formula	space group	functional	calculated band-gap energy [eV]
AuAgPb₄	P4/mmm	HSE06	0.00